Computed values

Q: What does HSE06 on r2SCAN geometries give for an In atom (with a share of the trapped electrons; neighbours O at 2.12, 2.16, 2.29 and 2.34 Å; nearest metal In at 2.75 Å; 3.36 Å from the defect) at interstitial H (charge -1; as a hydroxyl; nearest metals Zn at 2.4 Å, Ga at 2.4 Å, Zn at 2.5 Å, In at 2.7 Å and In at 2.8 Å) in amorphous InGaZnO4 (remark: such values missed their lab check, which had only other elements; a learned potential made the glass; metals trap two of the electrons, and in HSE06 such forms are almost never as stable as charge +1)?
A: The QCC C_Q for In-115 is -285 MHz and the η (EFG) is 0.48.